Computed values

With DFT-PBEsol, we obtain for orthorhombic RuPtS4 (Cmmm, orthorhombic) (under 9 GPa pressure) an a of 7.338 Å, a b-axis length of 7.372 Å, a unit cell dimension c of 3.672 Å, a calculated density of 7.095 g cm⁻³, an average nearest-neighbor distance ⟨dNN⟩ of 2.269 Å and a shortest bond length from Ru to its first coordination sphere of 2.249 Å. Calculations on trigonal ScGe2SbTe5 (P3m1, trigonal) with rev-vdW-DF2 yield an a of 4.215 Å, a unit cell dimension c of 17.06 Å, a calculated density of 6.010 g cm⁻³, an average nearest-neighbor distance ⟨dNN⟩ of 2.932 Å, a shortest bond length from Ge to its first coordination sphere of 2.907 Å and a maximum first-shell bond length around germanium of 3.098 Å. Calculations on rhombohedral scandium orthoaluminate (R32, rhombohedral) (under uniaxial strain of +1% in the [0001] direction) with DFT-PBEsol yield an a of 5.057 Å, a unit cell dimension c of 13.70 Å, a calculated density of 3.938 g cm⁻³, an average nearest-neighbor distance ⟨dNN⟩ of 1.959 Å, a shortest bond length from O to its first coordination sphere of 1.912 Å and a maximum first-shell bond length around oxygen of 2.014 Å. Measurements on unstrained ScAlO3 (perovskite, Pnma) find a density of 4.28 g/cm³. Calculations on orthorhombic ordered AlP0.8As0.2 (Imm2, orthorhombic) with DFT-PBEsol yield an a of 3.900 Å, a b-axis length of 19.49 Å, a unit cell dimension c of 5.507 Å, a calculated density of 2.648 g cm⁻³, an average nearest-neighbor distance ⟨dNN⟩ of 2.376 Å and a shortest bond length from As to its first coordination sphere of 2.433 Å. With DFT-PBE, we obtain for Li2TaOsO6 (R3) (+2.4% biaxial strain in the (0001) plane) an a of 5.294 Å, a unit cell dimension c of 13.46 Å, a calculated density of 7.332 g cm⁻³, an average nearest-neighbor distance ⟨dNN⟩ of 1.997 Å, a shortest bond length from Li to its first coordination sphere of 2.076 Å and a maximum first-shell bond length around lithium of 2.087 Å. Calculations on hexagonal WTaS2Se2 (P-6m2, hexagonal) with PBE+D3(BJ) yield an a of 3.283 Å, a unit cell dimension c of 12.41 Å, a calculated density of 8.409 g cm⁻³, an average nearest-neighbor distance ⟨dNN⟩ of 2.502 Å, a shortest bond length from S to its first coordination sphere of 2.436 Å and a maximum first-shell bond length around sulfur of 2.436 Å. With DFT-PBE, we obtain for rhombohedral TaWC2 (R-3m, rhombohedral) (under uniaxial strain of +1.2% in the [0001] direction) an a of 3.124 Å, a unit cell dimension c of 15.49 Å, a calculated density of 14.79 g cm⁻³, an average nearest-neighbor distance ⟨dNN⟩ of 2.213 Å, a shortest bond length from Ta to its first coordination sphere of 2.229 Å and a maximum first-shell bond length around tantalum of 2.229 Å. With DFT-PBEsol, we obtain for Al5P4Sb (I-4) an a of 8.849 Å, a unit cell dimension c of 5.607 Å, a calculated density of 2.879 g cm⁻³ and an average nearest-neighbor distance ⟨dNN⟩ of 2.398 Å. Calculations on monoclinic Be2NiZnAl2 (Pm, monoclinic) (under 12 GPa pressure) with DFT-PBE yield an a of 5.356 Å, a b-axis length of 4.714 Å, a unit cell dimension c of 6.198 Å, a calculated density of 4.543 g cm⁻³, an average nearest-neighbor distance ⟨dNN⟩ of 2.213 Å and a shortest bond length from Ni to its first coordination sphere of 2.189 Å. Calculations on rhombohedral ordered AlP0.5As0.5 (R3m, rhombohedral) with DFT-PBEsol yield an a of 3.942 Å, a unit cell dimension c of 19.32 Å, a calculated density of 3.064 g cm⁻³, an average nearest-neighbor distance ⟨dNN⟩ of 2.393 Å, a shortest bond length from Al to its first coordination sphere of 2.371 Å and a maximum first-shell bond length around aluminum of 2.456 Å. With DFT-PBEsol, we obtain for hexagonal Cu6Ir3Pt (P-6m2, hexagonal) (ε_biax = +2.4% in the (0001) plane) an a of 2.711 Å, a unit cell dimension c of 20.77 Å, a calculated density of 14.48 g cm⁻³, an average nearest-neighbor distance ⟨dNN⟩ of 2.561 Å, a shortest bond length from Cu to its first coordination sphere of 2.507 Å and a maximum first-shell bond length around copper of 2.711 Å. Calculations on trigonal Ge2SiC (P3m1, trigonal) (ε_biax = -1.5% in the (0001) plane) with DFT-PBE yield an a of 3.534 Å, a unit cell dimension c of 6.108 Å, a calculated density of 4.658 g cm⁻³, an average nearest-neighbor distance ⟨dNN⟩ of 2.116 Å, a shortest bond length from Si to its first coordination sphere of 2.295 Å and a maximum first-shell bond length around silicon of 2.427 Å. With DFT (LDA), we obtain for monoclinic AgCu2Sn (Pm, monoclinic) (under uniaxial strain of +0.8% in the [010] direction) an a of 4.786 Å, a b-axis length of 4.357 Å, a unit cell dimension c of 5.698 Å, a calculated density of 9.887 g cm⁻³, an average nearest-neighbor distance ⟨dNN⟩ of 2.632 Å and a shortest bond length from Cu to its first coordination sphere of 2.563 Å. Calculations on trigonal InGaAlSb3 (P3m1, trigonal) with DFT-PBEsol yield an a of 4.421 Å, a unit cell dimension c of 10.85 Å, a calculated density of 5.217 g cm⁻³, an average nearest-neighbor distance ⟨dNN⟩ of 2.679 Å, a shortest bond length from Ga to its first coordination sphere of 2.657 Å and a maximum first-shell bond length around gallium of 2.686 Å. With DFT-PBEsol, we obtain for Pt6SnSi (P4/mmm) (at 1.5 GPa) an a of 3.936 Å, a unit cell dimension c of 7.831 Å, a calculated density of 18.03 g cm⁻³, an average nearest-neighbor distance ⟨dNN⟩ of 2.722 Å and a mean distance d_avg of the 12 nearest atoms from the Sn site of 2.829 Å. Calculations on aluminium (under 3 GPa pressure) with DFT-r2SCAN yield an a of 3.950 Å, a calculated density of 2.909 g cm⁻³, an average nearest-neighbor distance ⟨dNN⟩ of 2.793 Å, a shortest bond length from Al to its first coordination sphere of 2.793 Å, a maximum first-shell bond length around aluminum of 2.793 Å and a volume strain εV of -2.952 %. In experiments on Al (Fm-3m) at ambient pressure, a = 4.05 Å and the density is 2.7 g/cm³ (cast). With PBE+U, we obtain for cubic Eu3Au4Sn4 (I-43m, cubic) an a of 8.582 Å. With DFT-PBE, we obtain for trigonal ordered Mg0.25Cd0.25Zn0.5O (P3m1, trigonal) an a of 3.354 Å, a unit cell dimension c of 11.01 Å, a calculated density of 5.131 g cm⁻³, an average nearest-neighbor distance ⟨dNN⟩ of 2.014 Å, a shortest bond length from Mg to its first coordination sphere of 1.991 Å and a maximum first-shell bond length around magnesium of 2.018 Å. Calculations on orthorhombic Cr2Mn3Fe (Amm2, orthorhombic) with DFT-PBE yield an a of 7.436 Å, a b-axis length of 4.584 Å and a unit cell dimension c of 7.883 Å. With DFT-PBEsol, we obtain for rhombohedral ordered Na0.5Li0.5NbO3 (R3, rhombohedral) (under uniaxial strain of -1% in the [0001] direction) an a of 5.349 Å, a unit cell dimension c of 13.66 Å, a calculated density of 4.588 g cm⁻³, an average nearest-neighbor distance ⟨dNN⟩ of 1.959 Å, a shortest bond length from O to its first coordination sphere of 1.885 Å and a maximum first-shell bond length around oxygen of 2.292 Å. Calculations on trigonal ordered Ta0.5Nb0.5Co2 (P-3m1, trigonal) (ε_biax = +1% in the (0001) plane) with DFT-PBE yield an a of 4.815 Å, a unit cell dimension c of 7.672 Å, a calculated density of 10.99 g cm⁻³, an average nearest-neighbor distance ⟨dNN⟩ of 2.504 Å, a shortest bond length from Co to its first coordination sphere of 2.371 Å and a maximum first-shell bond length around cobalt of 2.444 Å. Calculations on IrCu5Al6 (Pmmm) with DFT-r2SCAN (remark: doubtful: the k-mesh, or the interpolation on it, may be too coarse) yield an a of 2.962 Å, a b-axis length of 6.028 Å and a unit cell dimension c of 8.733 Å. With DFT-PBE, we obtain for monoclinic Ge2BiSb3Te8 (Cm, monoclinic) (under 3 GPa pressure) an a of 26.16 Å, a b-axis length of 4.207 Å, a unit cell dimension c of 7.411 Å, a calculated density of 7.124 g cm⁻³, an average nearest-neighbor distance ⟨dNN⟩ of 2.957 Å and a shortest bond length from Bi to its first coordination sphere of 3.035 Å. With PBE+D3(BJ), we obtain for tetragonal In2SbBi (P4mm, tetragonal) (under 3 GPa pressure) an a of 4.839 Å, a unit cell dimension c of 4.567 Å, a calculated density of 8.701 g cm⁻³, an average nearest-neighbor distance ⟨dNN⟩ of 3.051 Å, a shortest bond length from Bi to its first coordination sphere of 3.089 Å and a maximum first-shell bond length around bismuth of 3.089 Å.